ordered LaHf0.5Zr0.5NO2 (No. 5) / r2SCAN+D3(BJ) / average high-frequency dielectric constant 5.914 / direction-averaged n(0) 2.432
AgTlGeF6 (P312), -1.5% biaxial strain in the (0001) plane / PBEsol / average high-frequency dielectric constant 2.490 / direction-averaged n(0) 1.578 / birefringence n_∥ − n_⊥ relative to the optic axis -0.023 / lowest optical phonon frequency at Γ (imaginary shown as negative) -28.47 cm⁻¹
dilithium selenide (Li2Se) (No. 43) / EV93 / average high-frequency dielectric constant 4.539 / direction-averaged n(0) 2.130
Zn5CdTe6 (No. 157) / PBEsol (remark: doubtful) / average high-frequency dielectric constant 8.773 / direction-averaged n(0) 2.962